| Crystal | Symmetry | System | Method | Remark | me* [m_0] | lab value |
|---|---|---|---|---|---|---|
| Sc2VAsO8 | I-4, tetragonal | +2% strain along [001], no Poisson relaxation | r2SCAN | - | 3.47 | - |
| Sr2BiSbO2Te3 | Cm | - | r2SCAN+rVV10 | doubtful | 0.31 | - |
| Rb3SbF6 | R3, rhombohedral | under biaxial strain of -1% in the (0001) plane | PBEsol+D3(BJ) | - | 1.82 | - |
| Bi3NbO7 | C2221, orthorhombic | under biaxial strain of +0.8% in the (010) plane | PBEsol | - | 0.60 | - |
| KLaS2 | R-3m, rhombohedral | - | HSE06 | - | 0.62 | - |
| Al5As4P | I-4 | - | r2SCAN | doubtful | 0.32 | - |
| BaCaScNbO6 | R3 | on the lattice of BaSrScNbO6 | SOGGA | - | 1.13 | - |
| Ge2N2O | Cmc21, orthorhombic | uniaxially strained by -2% along [010] | mBJ | - | 0.39 | - |
| CdSbO2F | P21/m | -1% uniaxial strain along [010] | rev-vdW-DF2 | - | 1.00 | - |
| BaPbMo2O8 | I-4, tetragonal | - | r2SCAN | - | 1.36 | - |
| Ba2SrSn2O7 | I4/mmm, tetragonal | under an applied pressure of 5 GPa | MS-PBEl | - | 0.37 | - |
| Cs4Au2AsP | Amm2, orthorhombic | - | LDA | doubtful | 0.44 | - |
| GaAlSe3 | Cmc21, orthorhombic | uniaxially strained by -1% along [001] | BEEF-vdW | - | 0.21 | - |
| CuPO3 | P42/mnm, tetragonal | - | HLE16 | - | 0.66 | - |
| MgTiCl6 | P-3, trigonal | - | r2SCAN | - | 3.19 | - |
| cinnabar (HgS) | P3221, trigonal | - | r2SCAN+D3(BJ) | doubtful | 0.59 | HgS (β, F-43m): electron mass = 0.028 m_e |
| YNaPb2S4 | P2/m | - | LAK | doubtful | 0.49 | - |
| Ag2ZnGeS2Se2 | Fmm2, orthorhombic | - | MGGAC | - | 0.18 | - |
| C2H9N4O4As | Cc, monoclinic | - | rVV10 | - | 1.86 | - |
| C2N2S2Se | Pnma, orthorhombic | ε_biax = +3.6% in the (001) plane, all other strains zero | r2SCAN+D3(BJ)-ATM | - | 0.87 | - |
| Sr4Sn3O10 | I4/mmm, tetragonal | - | r2SCAN | - | 0.32 | - |
| SrS3 | P-421m, tetragonal | - | PBEsol | - | 0.53 | - |
| C16H14IN3S2 | P1, triclinic | - | rVV10 | doubtful | 3.95 | - |
| C12H14N4O6Hg | P-1, triclinic | in the unit cell of C12H14N4O6Zn | rVV10 | - | 1.91 | - |